crystal; symmetry; case; measured; method; remark; formation enthalpy [eV/atom]
ScTi₂Fe₃; P4/mmm; -; -; MS-B86bl; doubtful: it includes the strain energy of another functional's geometry; -0.29
In4NP2As; I-42m; -; -; GGA-PBEsol; -; -0.07
CdMg₂ZnS₄; P3m1; ordered, space group P3m1, 10% unlike pairs; -; LDA; doubtful: it includes the strain energy of another functional's geometry; -1.12
IrNiCu₅; Cm; -; -; r²SCAN; -; 0.08
NaCu4S4; P-3m1; -; -; PET-OMat-S (machine-learned potential); -; -0.38
Zr₃Co₂Cu; P4/mmm; -; -; LDA; doubtful: it includes the strain energy of another functional's geometry; -0.26
Na2Li2HfS2O2; C2/m; -; -; HSE06; -; -1.93
MnGaNO; Pca2₁; -; -; GGA-PBEsol; not the ground state; -0.89
Ga₂B₃N₅; Cm; -; -; rMS-RPBEl; doubtful: it includes the strain energy of another functional's geometry; -0.52
Lu₉ZnGa₂; Cmmm; -; -; GGA-PBEsol; -; -0.24
InRhF₆; R3̄; -; -; HSE06; -; -2.23
FeCuSi; Cmcm; -; -; SevenNet-l3i5 (machine-learned potential); -; -0.05
Te₂Se; P3̄m1; -; -; r2SCAN+D3(BJ); -; 0.06
VMn₃Se₆; R3̄; -; -; GGA-PBEsol; -; -0.51
WO₂; I4₁/amd; -; WO2 (P21/c): formation enthalpy = -570 kJ/mol (298 K); rMS-RPBEl; -; -1.44
Ru₅RhCo₁₀; C222; -; -; r²SCAN; doubtful: it includes the strain energy of another functional's geometry; 0.20
CrIr₃; Pm3̄m; -; -; GGA-PBEsol; -; -0.22
CsYMnCl6; P-31m; -; -; r²SCAN; -; -2.17
Cr3W6Mo2; C2/m; -; -; r2SCAN+rVV10; doubtful: it includes the strain energy of another functional's geometry; 0.16
Ba₅Al₆; P6̄m2; -; -; GGA-PBEsol; -; -0.23
MoRu₅Si₄; P4/mmm; -; -; r²SCAN; -; -0.55
MnPd5Ni6; Pmm2; -; -; MACE-MPA-0 (machine-learned potential); -; 0.04
Na2MgSnCl6; R3; -; -; PET-OMat-S (machine-learned potential); -; -1.74
Sr₂NaAuO₄; P4/mmm; -; -; GGA-PBEsol; -; -1.87